When the (10-10) face of Ti2CN (R-3m) (thickness t = 3.5 Å) is calculated with PET-OMat-S (machine-learned potential), the E_surf is 2.64 J/m^2.
We ran revPBE on the (11-20) surface of Si2GeSn (R3m) (4.1 Å film, hydrogen-capped) and found that its electron affinity (EA) is 2.81 eV.
We ran PBEsol on the (001) face of rock salt yttrium antimonide (Fm-3m) (thickness t = 18.3 Å) and found that its DOS near EF (about ±0.2 eV) is 0.128 states/eV per atom.
When K6BiSbS8 (Cm) is calculated with PBE+D3 (remark: doubtful), the conduction-band effective mass is 0.73 m0.
When a neutral H interstitial in YTaO4 (yttrium tantalate) (P21) (calculated in a cell of 24 atoms) is calculated with PBE, the displacement d_max of the most displaced host atom is 0.231 Å.
When cubic Laves phase SrIr2 is calculated with PW91 (remark: doubtful: the average over energy may be far from the value at the Fermi level itself, and can even change the other way), the DOS near EF (about ±0.4 eV) is 0.995 states/eV per atom.
When Sr2ZrTiO6 (P4mm) is calculated with PBE, the static k value is 59.8.
When a neutral P-on-Cu antisite in CuP2 (P21/c) (24-atom cell, P-rich) is calculated with PBE, the ΔEf is 2.10 eV.
We ran r²SCAN+rVV10 on the (100) face of Pb2SnSe3 (Immm) (thickness t = 6.4 Å) (remark: doubtful: it includes the strain energy of another functional's geometry) and found that its E_surf is 0.67 J/m^2.
We ran PBE on a nanosheet of FeS (ferrous sulfide) and found that its vacuum work function is 4.83 eV.
When a neutral O monovacancy in alpha-PbO2-type germanium oxide (Pbcn) (Ge-rich case, periodic cell with 24 atoms) is calculated with PET-OMAD-S (machine-learned potential), the ΔEf is 1.88 eV.
We ran vdW-DF on the (11-20) face of AgCuAl2 (R3m) (thickness t = 8.6 Å) and found that its vacuum work function is 3.93 eV.
When the (100) face of ThGeO4 (thorium germanate) (I41/amd) (thickness t = 10.9 Å) is calculated with HSE06+D3(BJ), the ionization potential is 8.08 eV.
When a nanosheet of MoSeS (molybdenum sulfide selenide) (C2/m) (thickness 1 layer) is calculated with HSE06@PBE, the electron affinity (EA) is 3.47 eV.
When the (11-20) face of Cs2ClI (R-3m) (thickness t = 10.0 Å) is calculated with LDA, the E_surf is 0.22 J/m^2.
When the (11-20) surface of NaMoSO (R3m) (7.6 Å film) is calculated with PBEsol, the E_surf is 0.23 J/m^2.
When P substituting for N (site 2 of 4) in HfZrN2 (P-6m2) (12.5% P) is calculated with PBE, the DOS near EF (about ±0.4 eV) is 0.267 states/eV per atom.
When Ge-site Sn (6-fold site) in ZrGe3Si2N8 (Imm2) (1 out of 6) is calculated with LDA (remark: doubtful: it includes the strain energy of another functional's geometry), the substitution energy E_sub is 1.25 eV.
We ran PBEsol on the (11-20) surface of Bi4Te2Se (R-3m) (6.6 Å film) and found that its E_surf is 0.48 J/m^2.
We ran PBE on a neutral F interstitial in K2TiF6 (potassium hexafluorotitanate(IV)) (P-3) (calculated in a cell of 27 atoms) and found that its computed maximum bandgap in the neighbourhood of the Fermi energy is 3.669 eV and its computed occupied-unoccupied gap is 0.859 eV.
We ran rev-vdW-DF2 on GeTe3S (Cm) and found that its ΔEf is -0.01 eV/atom.
We ran PBEsol on IrCuGe2 (Pnnm) and found that its DOS near EF (about ±0.2 eV) is 0.358 states/eV per atom.
When GaP (gallium(III) phosphide) (P3m1) is calculated with PBE, the lattice parameter along the a axis is 3.883 Å and the c-axis length is 6.391 Å.
We ran PBE+D3(BJ) on a nanosheet of YBi2SbS6 (Cm) (2 monolayers) (remark: doubtful) and found that its electron affinity (EA) is 4.81 eV.